{"compound": "neutral Cu atom interacting with a neutral Se atom in vacuum", "system": "most stable electronic state found within the spin-unrestricted approach", "method": "scalar-relativistic r2SCAN", "excess of α over β electrons at an interatomic distance of 0.25 Å": 1, "excess of α over β electrons at an interatomic distance of 0.3 Å": 1, "excess of α over β electrons at an interatomic distance of 0.35 Å": 1, "excess of α over β electrons at an interatomic distance of 0.4 Å": 1, "excess of α over β electrons at an interatomic distance of 0.45 Å": 5, "excess of α over β electrons at an interatomic distance of 0.5 Å": 1}
{"compound": "dissociative electron attachment to gas-phase ClO₃F yielding O⁻ and ClO₂F", "method": "PBE0-D3(BJ)//ωB97X-D3(BJ)", "remark": "not checked against measurements", "0 K thermochemical threshold energy [eV]": 0.87}
{"compound": "F occupying the oxygen site in a-InGaZnO₄", "system": "oxygen site, original nearest neighbors: Ga 1.84 Å, Zn 1.96 Å, In 2.19 Å", "method": "HISS", "remark": "a learned potential made the glass; not checked against measurements; one site in one model", "(+/−) level's depth below the conduction band minimum [eV]": -1.07}
{"compound": "splitting of an AlF adsorbate into aluminum and fluorine adatoms on the Al₃Ta(110) face terminated by its aluminum layer", "method": "harmonic transition-state theory on rev-vdW-DF2", "remark": "this method missed its lab check on barriers", "200 °C forward rate constant, log10(k/s⁻¹)": 11.6, "300 °C forward rate constant, log10(k/s⁻¹)": 11.7, "400 °C forward rate constant, log10(k/s⁻¹)": 11.8, "log10 of the reverse rate coefficient in s⁻¹ per surface site at 300 °C, for unit coverages of the reacting species": 10.4, "reactive sticking coefficient at 300 °C (log10)": 0.0}
{"compound": "alpha-beryllia", "system": "substitutional cobalt on the beryllium site", "method": "r²SCAN", "m_loc(Co), q = 0, PAW-sphere projection [μB]": 2.57, "m_loc(Co), q = -1, PAW-sphere projection [μB]": 1.84, "m_loc(Co), q = -2, PAW-sphere projection [μB]": 1.22}
{"compound": "hydroxylated monoclinic HfO₂(1̄11) with terminal OH, bridging OH and H₂O densities of 2.3, 2.3 and 2.3 nm⁻², respectively", "system": "etch step *Hf + *OH + HF(g) + NH3(g) → *Hf-F + H2O(g) + NH3(g) (HF turning OH into H2O, with NH3 as the proton's relay), surface area of 1.31 nm² per cell", "method": "ωB97M-V//r2SCAN+rVV10", "remark": "not checked against measurements", "joint adsorption energy of both molecules prior to reaction, with negative values for bound states [eV]": -2.03, "energy of the separated products relative to the separated reactants [eV]": -0.25, "energy of the separated products relative to the separated reactants, at the most favourable site found [eV]": -0.48}
{"compound": "gas-phase dissociation pyridine⁺ → C5H4N (SMILES [c]1ccncc1) + H⁺", "method": "ωB97M-V//ωB97X-D3(BJ)", "remark": "not checked against measurements", "fragmentation energy at 0 K [eV]": 9.13}
{"compound": "gas-phase reaction Hf(NMe2)4 + H2O → Hf(NMe2)3(OH) + HNMe2", "method": "transition-state theory on ωB97M-V//PBE0-D3(BJ)", "remark": "not checked against measurements; the reactants first form a complex; the barrier from the reactants' complex may be much higher", "log10 of the pseudo-first-order rate constant in s⁻¹ at 100 Pa of co-reactant and 200 °C": 4.4, "log10 of the pseudo-first-order rate constant in s⁻¹ at 100 Pa of co-reactant and 300 °C": 4.0, "log10 of the pseudo-first-order rate constant in s⁻¹ at 100 Pa of co-reactant and 400 °C": 3.7}
{"compound": "α-cristobalite SiO2(101) with 4.9 single silanols per nm²", "system": "B atom (in B2H5; bonded to 3 H and B, and to O of the surface) of the adsorbed product of the step O-H* + B2H6 → O-B2H5* + H2, coverage 0.61 per nm²", "method": "r2SCAN ΔSCF on r2SCAN+rVV10 geometries", "remark": "its lab check passed, but had no case like this; the product may have lower forms", "B 1s binding energy (referenced to the vacuum level of the adsorbate-free surface, calibrated to one measured line) [eV]": 197.64}
{"compound": "gaseous GaH3(OMe2)", "system": "name: (dimethyl ether)trihydridogallium", "method": "binary-encounter-Bethe (BEB) theory on Hartree-Fock orbitals with an ωB97M-V threshold", "remark": "not checked against measurements", "total EI cross section (100 eV) [Å²]": 11.1, "total EI cross section (200 eV) [Å²]": 8.99, "total EI cross section (500 eV) [Å²]": 5.50, "total EI cross section (1000 eV) [Å²]": 3.43}
{"compound": "SrCd₂Ge₂", "space_group": "I4/mmm", "system": "cell and coordinates from the r²SCAN meta-GGA", "method": "LAK + Boltzmann transport with a constant relaxation time", "remark": "the same calculation in r2SCAN missed its lab check on Hall coefficients for a constant mean free path; the mean Hall coefficient's sign depends on the scattering that is assumed", "normal Hall coefficient at 295 K (low field along a, negative for n-type conduction) [×10⁻¹⁰ m³/C]": 8.61, "ordinary weak-field Hall coefficient at 295 K with the field along the c axis (negative for electron-like carriers) [×10⁻¹⁰ m³/C]": 4.80, "295 K ordinary Hall coeff. (low field, avg. over directions, − for electrons, + for holes) [×10⁻¹⁰ m³/C]": 7.34}
{"compound": "oxygen vacancy with incorporated hydrogen near the interface between amorphous Al₂O₃ and the amorphous In₃GaZn₂O₈ beneath it", "system": "z = 2.6 Å into amorphous In₃GaZn₂O₈, with z = 0 at interface 1", "method": "HSE06", "remark": "one site in one model; one charge is only metastable; the passivant doesn't stay bonded at the defect; includes a wider rearrangement of the stack; its depth differs with its charge; this method missed its lab check", "(+3/+2) charge transition level above the a-In₃GaZn₂O₈ VBM [eV]": 3.30}